We ran r²SCAN+U on Fe1 H2 Mn1 O4 (#4) and found that its E_f is -1.58 eV per atom.
We ran r²SCAN+rVV10 on Br1 K3 Mo2 O7 (#194) and found that its E_f is -2.22 eV per atom.
We ran DFT-LDA on Ag1 Cl5 Cs2 Pt1 (#123) and found that its E_f is -1.33 eV per atom.
When K1 Nb1 O6 Sr1 Tc1 (#99) is calculated with r²SCAN, the E_f is -2.61 eV per atom.